Compound & Symmetry & Method & Remark & ΔE$_{f}$ [eV atom⁻¹] \\
\hline
Cs$_{2}$NaNbSe$_{4}$ & No. 121 & optB88-vdW & - & -1.15 \\
BaLaPd$_{2}$Ga$_{2}$ & No. 164 & optB88-vdW & - & -0.76 \\
FrScS$_{2}$ & No. 194 & DFT (r2SCAN) & - & -1.94 \\
Cu$_{2}$GeSeTe$_{2}$ & No. 36 & PET-OMat-S (machine-learned potential) & - & -0.13 \\
SrSnSe$_{2}$ & No. 166 & WC & doubtful: it includes the strain energy of another functional's geometry & -1.21 \\
Ti$_{5}$Cu & No. 65 & optB88-vdW & - & 0.02 \\
IrCu2Al & I4/mmm & hybrid DFT (HSE06) & - & -0.28 \\
AgIn$_{2}$Ga & No. 8 & BEEF-vdW & - & 0.05 \\
TaAlRu$_{3}$ & No. 63 & PET-MAD-S 1.6 (machine-learned potential) & - & -0.51 \\
Mo$_{4}$Ni$_{3}$ & No. 191 & DFT (r2SCAN) & - & 0.05 \\
Sc3VO4Cl4 & Fmm2 & HSE06+D3(BJ) & doubtful: it includes the strain energy of another functional's geometry & -3.00 \\
Pb$_{2}$Ge$_{7}$Si & No. 8 & DFT-PBEsol & - & 0.16 \\
La$_{2}$AuZnSi$_{2}$ & No. 187 & MS2 & doubtful: it includes the strain energy of another functional's geometry & -0.68 \\
TlLiZn$_{3}$O$_{4}$ & No. 8 & r²SCAN+D4 & doubtful: it includes the strain energy of another functional's geometry & -1.50 \\
Ag2Bi2SeSF4 & Amm2 & WC & doubtful: it includes the strain energy of another functional's geometry & -1.26 \\
Ge$_{3}$C & No. 186 & DFT-PBEsol & - & 0.56 \\
ZnHfF$_{6}$ & No. 225 & PET-MAD-S 1.6 (machine-learned potential) & - & -3.52 \\
Ta2W2Ru & I4/mmm & DFT (LDA) & doubtful: it includes the strain energy of another functional's geometry & -0.19 \\
NbWAu$_{2}$ & No. 47 & OFR2 & - & 0.16 \\
ZrV$_{2}$N & No. 129 & PET-OMAD-S (machine-learned potential) & - & -0.96 \\
CuAl$_{3}$P$_{2}$Se$_{2}$ & No. 115 & DFT-PBEsol & - & -0.58 \\
Sc$_{2}$SeTe & No. 194 & DFT (r2SCAN) & - & -1.53 \\
MgV2Te4 & C2/m & DFT (r2SCAN) & - & -0.69 \\
SrScAl$_{2}$ & No. 38 & WC & doubtful: it includes the strain energy of another functional's geometry & -0.17 \\